Calculated properties

compound & space group & case & method & remark & result \\
\hline
hydroxyl-covered α-Al2O3(0001) surface bearing 15.3 bridging OH groups nm⁻² & - & reaction O-H* + Si2Cl6 → O-Si(SiCl3)Cl2* + HCl (first ligand exchange; SiCl3 = trichlorosilyl), 1.37 nm² cell & ωB97M-V//r2SCAN+rVV10 & not checked against measurements; that state lies past the path's highest saddle & precursor-state adsorption energy before reaction (negative = bound) -0.66 eV \\
β-Si3N4(0001) with 6.0 F and 6.0 NH per nm² and adsorbed PH3 & - & coverage 0.67 per nm², intact & r2SCAN+rVV10 & - & distortion energy of the surface on adsorption 0.02 eV; distortion energy of the adsorbate, E_dist,ads 0.01 eV; interaction energy between the distorted adsorbate and distorted surface -0.34 eV; E_ads,nl (nonlocal dispersion part of the adsorption energy) -0.15 eV; change in zero-point energy upon adsorption 0.04 eV; ω_max of the adsorbate (harmonic) 2417 1/cm \\
pseudomorphic Nb overlayer on Pt(100) & - & 1 monolayer & r2SCAN+rVV10 & - & work function 4.88 eV; nearest-neighbour distance between first-layer atoms and substrate Pt atoms 2.78 Å; Bader charge per atom in the first layer 0.59 e; absolute Hirshfeld spin moment per atom of the top layer 0.05 μB; Ed − EF of the surface layer 0.60 eV \\
B4 Ti3 & Immm, #71 & r2SCAN structure, axes a < b < c & r2SCAN + Boltzmann transport with a constant mean free path & this method missed its lab check; so anisotropic that a polycrystal's value can lie far from the mean & ordinary Hall effect (OHE) coefficient in a weak a-axis magnetic field at 295 K (negative for electrons) 3.71 ×10⁻¹⁰ m³/C; ordinary low-field Hall coefficient RH for B ∥ b at 295 K (negative for electrons) 0.934 ×10⁻¹⁰ m³/C; 295 K low-field ordinary Hall coefficient (B along c, electrons negative, holes positive) -0.561 ×10⁻¹⁰ m³/C; direction-averaged ordinary low-field Hall coefficient RH at 295 K (negative for electrons) 1.36 ×10⁻¹⁰ m³/C \\
Σ13 (31-40) twin boundary in WC-type WC & - & - & r2SCAN + Landauer transport & this method missed its lab check on pure metals' clean boundaries & area-specific resistance 20.3 fΩ m²; average electron reflection coefficient 84.5 %; G/A (Landauer) 0.04164 ×10¹⁵ S/m² \\
amorphous 5:1:6 indium-gallium-zinc oxide & - & O atom (bonded to 1 In and 3 Zn at 2.00 to 2.11 Å), defect-free, quenched sample 2 & HSE06 on r2SCAN geometries & such values missed their lab check; a learned potential made the glass & ¹⁷O C_Q -3.62 MHz \\
coherent epitaxial Ta layer on the clean TiN(111) surface with Ti as the outermost substrate layer & - & - & r2SCAN+rVV10 & - & smaller principal misfit strain relative to its own bcc (110) plane (tensile positive) -9.3 %; upper principal value of the misfit strain tensor, reference own bcc (110) (tension positive) 11.1 %; ε∥ relative to fcc (111) at the same atomic volume (+ tensile, − compressive) 1.8 % \\
H_O in a stack of (010)-oriented m-HfO2 between (111)-oriented Pt electrodes & - & 1.7 Å from the electrode's outer plane at interface 1, at a site bonded to 2 Hf + 1 Pt, 9.4×10¹³ per cm² & PBEsol & one site in one model; not checked against measurements & E_form (EF = electrode Fermi level, μ referenced to molecular H2 and O2) 2.17 eV \\
single interstitial Na atom in a-AlN & - & charge +1, mean over cells & RPA on r2SCAN's orbitals & not checked against measurements; a learned potential made the glass; a lower path may be missing; from 1 of 3 cells & barrier change versus r2SCAN for 10 Å migration from the most stable site -0.06 eV \\
NiAl (nickel monoaluminide) & Pm-3m, #221 & bound Br–vacancy pair, with the vacancy on the Ni site,, Br next to 8 Al and 6 Ni & r2SCAN & - & shortest Br-Al interatomic distance 2.63 Å; shortest Br-Ni interatomic distance 2.95 Å; Br–vacancy distance (vacancy on the nearest ideal Ni site) 0.00 Å \\
Cl-atom loss on electron ionization of gaseous CClBr2I (products: CBr2I⁺ + Cl + 2 e⁻) & - & - & CCSD(T)//ωB97X-D3(BJ) & - & thermochemical threshold at 0 K 10.54 eV \\
zinc-blende gallium monoarsenide & F-43m, #216 & vacant arsenic site, in its lowest form at each charge & HSE06 & - & formation enthalpy change ΔHf of the defect (q = +3, EF = E_VBM) at -1.5% hydrostatic volumetric strain 173 meV; formation enthalpy change ΔHf of the defect (q = +3, EF = E_VBM) at +1.5% hydrostatic volumetric strain -175 meV; strain-induced change in formation energy of the defect in charge state +3 with the Fermi level at the valence band maximum, most favourable orientation, (001) biaxial strain of +2% 111 meV; formation energy at +1% strain under [110] uniaxial stress relative to the unstrained crystal, charge state +3, energetically most favourable orientation, Fermi level at the valence band maximum 32 meV \\
the aqueous reaction HF + GaCl2(SbH2)(H2O) → GaFCl2(H2O) + SbH3 & - & undissociated molecules at 1 mol/L in pure water, no explicit solvent & ωB97M-V/SMD//B3LYP-D4 & checked against only a few measurements; the continuum hydrates HF too weakly & reaction free energy at 25 °C -25.1 kJ/mol; electronic energy change of the reaction -12.1 kJ/mol \\
formation of Rh(PF3)2* and CH3C(CH2)CH3* from Rh(CH3C(CH2)CH3)(PF3)2* on RhAl(110) terminated by both Al and Rh atoms & - & - & RPBE//rev-vdW-DF2 & a bond is so stretched that an adsorbate may be little more than its pieces; no saddle was found on the path & energy barrier of the proposed pathway from the adsorbed reactant 0.00 eV \\
wurtzite AlN & P63mc & Gd on Al's site, neutral & PBEsol (partly with r2SCAN force constants) + T-matrix & not checked against measurements & frequency of resonant phonon scattering 2.8 THz \\
Ru(C6H6)(chd) adsorbed on Al-terminated RuAl(100) & - & chd: 1,3-cyclohexadiene & rev-vdW-DF2 & this method missed its lab check & adsorption energy E_ads (negative = bound) -0.63 eV; formation energy (reference species: Ru(s), CH4(g), H2(g)) 13.13 eV \\
amorphous ternary oxide containing indium and zinc in a mole ratio of 2 to 1 & - & In atom (neighbours O at 2.11, 2.12, 2.16, 2.19, 2.19 and 2.32 Å; nearest metal Zn at 2.97 Å; 3.42 Å from the defect) at interstitial H (charge 0; as H on metal; nearest metals Zn at 1.7 Å, In at 2.1 Å, Zn at 3.0 Å, Zn at 3.3 Å and In at 3.4 Å) & LAK on r2SCAN geometries & a learned potential made the glass; the structure isn't a minimum in HSE06; the isotropic part lacks core polarization; this form is never the stable one in HSE06 & ¹¹⁵In hyperfine tensor average (Axx + Ayy + Azz)/3 -40.9 MHz; smallest-magnitude eigenvalue of the In-115 hyperfine matrix -40.4 MHz; ¹¹⁵In HFCC (intermediate-magnitude principal component) -40.6 MHz; ¹¹⁵In A-tensor principal value (largest by absolute value) -41.6 MHz \\
amorphous 2:3:1 indium-gallium-zinc oxide & - & metal with a share of the trapped electrons at an O vacancy (charge 0) & r2SCAN ΔSCF & not checked against measurements; a learned potential made the glass; some sites may ionize in a larger cell & In 3d binding energy minus its mean value in the defect-free film (averaged over 5 In sites) -0.62 eV; In 3d CLS (min. of 5 In sites, site BE minus average In BE in the defect-free film) -1.17 eV; In 3d binding energy minus its mean over In atoms in the defect-free film, highest of 5 sites where the atom in question is In -0.14 eV; In 3d binding energy shift scatter (1σ, 5 sites where the selected atom is In) 0.43 eV \\
F-atom loss on electron ionization of gaseous SiF2BrI (products: SiFBrI⁺ + F + 2 e⁻) & - & - & B2GP-PLYP-D3(BJ)//ωB97X-D3(BJ) & not checked against measurements & thermochemical threshold at 0 K 14.14 eV \\
adsorption structure of XeF2 on bare, non-hydroxylated m-ZrO2(-111) & - & coverage 0.75 per nm², intact & r2SCAN+rVV10 & at best metastable, as a reacted form is lower in r2SCAN+rVV10 & distortion energy of the surface on adsorption 0.10 eV; distortion energy of the adsorbate, E_dist,ads 0.09 eV; interaction energy between the distorted adsorbate and distorted surface -1.09 eV; E_ads,nl (nonlocal dispersion part of the adsorption energy) -0.25 eV; change in zero-point energy upon adsorption 0.02 eV; ω_max of the adsorbate (harmonic) 551 1/cm \\
clean Si(001)-(2×1) surface & - & reaction AsH3(g) → AsH2* + H* (dissociative adsorption) at the two atoms of one dimer (bare Si and bare Si), 2.36 nm² cell & r2SCAN+rVV10 & - & bond distance of the new As-Si bond in the product state 2.38 Å; bond distance of the new H-Si bond in the product state 1.49 Å \\
InGaZnO4 (indium gallium zinc oxide) & P2/m, #10 & silicon on the gallium site next to nitrogen on the oxygen site, Ga and Zn ordered in rows, charge +2, on the O site with 2 Ga at 1.90 Å and 2 Zn at 1.99 to 2.34 Å, atom: Si with 4 O at 1.64 to 1.82 Å and 1 N at 1.74 Å, part of the defect & r2SCAN ΔSCF & such values missed their lab check; the frozen core may make Si's shifts 10 to 20% too large & ΔEB(Si 2p) relative to Si_Ga (q = +1) 0.24 eV; initial-state Si 2p binding-energy shift with respect to the Si_Ga defect with charge +1 0.37 eV; final-state screening term in ΔEB(Si 2p) relative to Si_Ga(q = +1) -0.13 eV \\
free-standing 2H-MoTe2 monolayer containing Hf_Mo beside V_Te & - & - & r2SCAN+rVV10 & a lower bound, as the guest's own compounds aren't counted; not checked against measurements & neutral defect formation energy under Mo-rich conditions, with μ_Hf referenced to hcp Hf 1.21 eV; neutral defect formation energy under Te-rich conditions, with μ_Hf referenced to hcp Hf 0.88 eV \\
amorphous 2:1:1 indium-gallium-zinc oxide & - & O atom (bonded to 3 In; 3.97 Å from the defect) at interstitial H (charge -1; as a hydroxyl; nearest metals In at 2.5 Å, Zn at 2.5 Å, In at 2.6 Å, In at 2.6 Å and Zn at 2.7 Å) & r2SCAN & not checked against measurements; a learned potential made the glass; metals trap two of the electrons, and in HSE06 such forms are almost never as stable as charge +1; without the cell's charged background, about 0.2 eV higher per unit of positive charge; with the core hole its sign may differ & initial-state O 1s core-level binding energy shift relative to the O average in the defect-free film -0.06 eV; O 1s binding energy shift in the initial-state approximation, relative to the same atom without the defect -0.13 eV \\